First-principles data

Task: estimate the GGA-PBEsol result for Zr2Fe2Sn (Cmmm).
Answer: calculated band gap 0.00 eV

Q: What does SOGGA give for RuRh4Al5 (P4/mmm) (on the lattice of RuCo4Al5)?
A: The calculated band gap is 0.00 eV.

Q: What does optPBE-vdW give for orthorhombic MgSb₂ (Pna2₁, orthorhombic)?
A: The calculated band gap is 0.95 eV.

Q: What does TM give for RuPdSi2 (Pmc21)?
A: The calculated band gap is 0.00 eV.

Task: estimate the HSEsol+SOC result for SrCaZrPbO6 (R3).
Answer: calculated band gap 3.90 eV

Task: estimate the DFT-LDA result for trigonal In₂B₂AsP₃ (P3m1, trigonal).
Answer: calculated band gap 0.00 eV

Task: estimate the GW (G0W0 from PBEsol) result for monoclinic Ag₃AlGa₂O₆ (C2/m, monoclinic) (-1% uniaxial deformation along [001]).
Answer: calculated band gap 2.14 eV

Measurements on ZnS (β, F-43m) find a band gap of 3.54 eV (300 K).
Task: estimate the HSE06 hybrid DFT result for trigonal ZnS (P3m1, trigonal).
Answer: calculated band gap 3.30 eV

Q: What does vdW-DF-cx give for tetragonal YTiCu₂ (P4/mmm, tetragonal) (cell parameters taken from YTiRu₂)?
A: The calculated band gap is 0.00 eV.

Q: What does HSE06 hybrid DFT give for rhombohedral CrAlH₆ (R-3, rhombohedral)?
A: The calculated band gap is 2.73 eV.

Q: What does BEEF-vdW give for orthorhombic Ag₂HgSnS₂Se₂ (Fmm2, orthorhombic) ((001) biaxial strain, ε = +2.4%)?
A: The calculated band gap is 0.00 eV.

Task: estimate the DFT-LDA result for monoclinic Pb₂Cd₂S₃Te (Cm, monoclinic) (+1.6% [010] uniaxial strain, lateral dimensions fixed) (remark: doubtful: it relaxed to a cell whose proportions differ from the given one's by over 8%).
Answer: calculated band gap 0.35 eV